DFT results

| Compound | Space group | System | Theory | Remark | Result | measured |
|---|---|---|---|---|---|---|
| Nb4CrCuB4 | P4/m | - | SCAN+rVV10 | - | DOS within ~0.2 eV of EF 0.219 states/eV per atom | - |
| Ir4In3Pb3 | P2/m, monoclinic | - | DFT (r2SCAN) | - | DOS within ~0.2 eV of EF 0.384 states/eV per atom; VRH shear modulus G 33.81 GPa; VRH Young's modulus 93.27 GPa; ν_VRH 0.379; polycrystalline longitudinal sound velocity 3.535 km/s; transverse acoustic velocity vT in polycrystalline form 1.558 km/s | - |
| SiTe2 | I4/mcm | at 1.5 GPa | SCAN | - | DOS within ~0.2 eV of EF 0.344 states/eV per atom | - |
| MgFe3O4 | Pm-3m | spins 120° order | WC | - | DOS within ~0.2 eV of EF 0.876 states/eV per atom; largest atomic spin magnetic moment 3.333 Bohr magnetons; energy relative to the FM-initialized state 169.7 meV per Fe atom | - |
| Ag2AuSn | P3m1, trigonal | with the lattice vectors of Ag2CuSn | DFT-PBEsol | - | DOS within ~0.2 eV of EF 0.327 states/eV per atom | - |
| tetragonal caesium superoxide | I4/mmm, tetragonal | (001) in-plane biaxial strain of +2.4%, no out-of-plane cell relaxation | LAK | doubtful: the average over energy may be far from the value at the Fermi level itself, and can even change the other way | DOS within ~0.2 eV of EF 2.313 states/eV per atom | - |
| Zr6CrSb2 | P-62m | -1% uniaxial strain along [1-100] | MVS | - | DOS within ~0.2 eV of EF 0.846 states/eV per atom | - |
| MoZnO2 | R-3m | - | mBEEF | - | DOS within ~0.2 eV of EF 0.431 states/eV per atom; mean Fermi speed 5.727 10⁵ m/s | - |
| Ti2Ag | I4/mmm | +1.5% uniaxial strain along [100] | DFT-PBEsol | - | DOS within ~0.2 eV of EF 0.652 states/eV per atom; mean Fermi speed 3.405 10⁵ m/s; strain energy per atom 0.652 meV per atom; applied uniaxial stress (σ > 0 for tension) 1.387 GPa | - |
| NiAgIn4 | P4/mmm, tetragonal | - | WC | - | DOS within ~0.2 eV of EF 0.373 states/eV per atom | - |
| Ti8In | I4/mmm, tetragonal | - | WC | - | DOS within ~0.2 eV of EF 1.265 states/eV per atom | - |
| SrSc2FeO6 | R-3 | - | DFT-PBEsol | - | DOS within ~0.2 eV of EF 0.557 states/eV per atom; spin polarization around the Fermi energy -100 %; largest atomic spin magnetic moment 1.707 Bohr magnetons | - |
| La2CoNiCu2Si4 | P4mm, tetragonal | biaxially strained by -1.5% in the (110) plane | DFT (r2SCAN) | doubtful | DOS within ~0.2 eV of EF 0.494 states/eV per atom | - |
| NiCr2TiSe6 | R3, rhombohedral | - | DFT-PBEsol | - | DOS within ~0.2 eV of EF 0.439 states/eV per atom; spin polarization around the Fermi energy 18.30 %; largest atomic spin magnetic moment 2.498 Bohr magnetons | - |
| ScSe3 | Cmcm | +2.4% uniaxial strain along [010], other dimensions held | SOGGA | - | DOS within ~0.2 eV of EF 0.191 states/eV per atom | - |
| Y3SiN | Pm-3m, cubic | - | r2SCAN+SOC | doubtful | DOS within ~0.2 eV of EF 0.531 states/eV per atom | - |
| LaTiNi2Ge2 | P-3m1, trigonal | biaxially strained by +1% in the (0001) plane | AM05 | - | DOS within ~0.2 eV of EF 0.671 states/eV per atom | - |
| Y2HfCu6 | P6/mmm | - | DFT-PBEsol | - | DOS within ~0.2 eV of EF 0.685 states/eV per atom; VRH shear modulus G 27.17 GPa; VRH Young's modulus 74.88 GPa; elastic stiffness constant C11 169.4 GPa; elastic stiffness constant C12 119.9 GPa; elastic stiffness constant C13 73.71 GPa | - |
| NiGaSe2 | P-4m2, tetragonal | at p = 3 GPa | LAK | - | DOS within ~0.2 eV of EF 0.658 states/eV per atom; mean Fermi speed 2.918 10⁵ m/s | - |
| Co6Al | R-3, rhombohedral | at p = 1.5 GPa | DFT-PBEsol | - | DOS within ~0.2 eV of EF 1.399 states/eV per atom; spin polarization around the Fermi energy -70.50 %; largest atomic spin magnetic moment 1.533 Bohr magnetons | - |
| V2RhPt | P4/mmm, tetragonal | - | DFT (LDA) | - | DOS within ~0.2 eV of EF 0.972 states/eV per atom; mean Fermi speed 3.822 10⁵ m/s | - |
| ZrFeCo4 | F-43m, cubic | - | GAM | - | DOS within ~0.2 eV of EF 1.265 states/eV per atom; spin polarization around the Fermi energy -63.03 %; largest atomic spin magnetic moment 3.054 Bohr magnetons | - |
| HfPdAg | I4mm, tetragonal | ε_[110] = +0.5%, uniaxial | DFT-PBEsol | - | DOS within ~0.2 eV of EF 0.374 states/eV per atom; mean Fermi speed 5.267 10⁵ m/s; strain energy per atom 0.306 meV per atom; applied uniaxial stress (σ > 0 for tension) 1.221 GPa | - |
| HfCoCu4 | F-43m, cubic | - | MS1 | - | DOS within ~0.2 eV of EF 0.590 states/eV per atom; spin polarization around the Fermi energy -18.13 %; largest atomic spin magnetic moment 1.721 Bohr magnetons | - |
| Zr2AuGa3 | R-3m, rhombohedral | - | WC | - | DOS within ~0.2 eV of EF 0.525 states/eV per atom | - |
| L12 FePd3 | - | ε_[110] = -0.8%, uniaxial | HISS | doubtful: the run may have ended in a false, metastable or unconverged electronic or spin state | DOS within ~0.2 eV of EF 0.309 states/eV per atom; spin polarization around the Fermi energy -54.38 %; largest atomic spin magnetic moment 3.928 Bohr magnetons; strain energy per atom 0.401 meV per atom | unstrained FePd3 (Cu3Au type, Pm-3m): ordered moment 3.1 μB (for Fe, atomically ordered, neutron diffraction) |
| AgInGa5 | P4/mmm | -2.4% biaxial strain in the (110) plane | DFT (r2SCAN) | - | DOS within ~0.2 eV of EF 0.384 states/eV per atom; strain energy per atom 2.138 meV per atom; average in-plane stress (tensile positive) -0.735 GPa | - |
| Pd2InTe | P-6m2, hexagonal | - | r2SCAN+D3(BJ)-ATM+SOC | - | DOS within ~0.2 eV of EF 0.504 states/eV per atom; mean Fermi speed 5.123 10⁵ m/s | - |
| Zr2Ag2Mg3Sn | Fmmm, orthorhombic | - | vdW-DF-cx | - | DOS within ~0.2 eV of EF 0.621 states/eV per atom | - |
| ZrPd2Sb | P63/mmc, hexagonal | with the lattice vectors of ZrNi2Sb | hybrid DFT (HSE06) | - | DOS within ~0.2 eV of EF 0.399 states/eV per atom | - |
| SrNiGa6 | P4/mmm, tetragonal | - | DFT-PBEsol | - | DOS within ~0.2 eV of EF 0.289 states/eV per atom; VRH shear modulus G 42.90 GPa; VRH Young's modulus 108.2 GPa; elastic stiffness constant C11 138.0 GPa; elastic stiffness constant C12 29.82 GPa; elastic stiffness constant C13 50.08 GPa | - |
| Na2HgF6 | Fm-3m | - | DFT (LDA) | - | DOS within ~0.2 eV of EF 0.674 states/eV per atom | - |